Computed values

| Compound | Space group | Case | Theory | Remark | Result |
|---|---|---|---|---|---|
| hexagonal GaN | - | Li–Al defect pair (Li(Ga)–Al(Ga)), net spin 1 μB at charge -1 and 0 μB at charge -2 | r2SCAN meta-GGA | such energies were too low in their lab check | E_em for electron capture at q = -1 (vertical, if radiative) 1.08 eV; E_abs for hole photoemission to the valence band from q = -1 (vertical) 1.28 eV |
| ordered Hf₀.₅Zr₀.₅O₂ | Pc | substitutional La on the Zr site (La(Zr)), net spin 1 μB at charge 0 and 0 μB at charge -1 | DD-r²SCAN | the same atoms are lower as another defect; such values missed their lab check | E_em for electron capture at q = 0 (vertical, if radiative) 3.61 eV |
| monoclinic HfO2 | P21/c | Nb on Hf's site next to Si on Hf's site, net spin 2 μB at charge -1 and 1 μB at charge -2, in a metastable form at charge -2 | HSE06 hybrid DFT | the host also self-traps holes; such energies were too low in their lab check | photon energy of vertical emission on hole capture at charge -2, if radiative 4.55 eV |
| β-Ga₂O₃ | C2/m | H–Ti defect pair (Hᵢ–Ti(Ga)), on the Ga site with 6 O neighbours at a mean 2.00 Å, net spin 0 μB at charge +2 and 1 μB at charge +1, in a metastable form at charge +1 | HSE06 hybrid DFT | the pair isn't bound at some charges; the host also self-traps holes; such energies were too low in their lab check | photon energy of vertical emission on hole capture at charge +1, if radiative 2.12 eV |
| beta-Si₃N₄ | - | H–vacancy defect pair (Hᵢ–V(Si)), net spin 1 μB at charge 0 and 0 μB at charge -1 | DD-r²SCAN | such values missed their lab check | E_em for electron capture at q = 0 (vertical, if radiative) 4.27 eV; vertical photoionization energy for electron emission from charge state -1 6.13 eV; photon energy of vertical emission on hole capture at charge -1, if radiative 0.82 eV; E_abs for hole photoemission to the valence band from q = 0 (vertical) 2.68 eV |
| 4H-SiC | - | vacancy–B defect pair (V(Si)–B(C)), on the hexagonal site of Si and the quasi-cubic site of C, net spin 0 μB at charge +3 and 1 μB at charge +2 | r2SCAN meta-GGA | it has rearranged away from the named sites; the spin is unsure; may be a broken-symmetry spin state; one charge is never the lowest (negative U); such energies were too low in their lab check | E_em for electron capture at q = +3 (vertical, if radiative) 2.07 eV; E_abs for hole photoemission to the valence band from q = +3 (vertical) 0.53 eV |
| α-quartz SiO2 | P3221 | Al on Si's site next to As on Si's site, net spin 1 μB at charge -1 and 0 μB at charge -2 | DD-r²SCAN | one charge is never the lowest (negative U); the pair isn't bound at some charges; such values missed their lab check | E_em for electron capture at q = -1 (vertical, if radiative) 1.23 eV; vertical photoionization energy for electron emission from charge state -2 5.05 eV; photon energy of vertical emission on hole capture at charge -2, if radiative 5.53 eV; E_abs for hole photoemission to the valence band from q = -1 (vertical) 9.35 eV |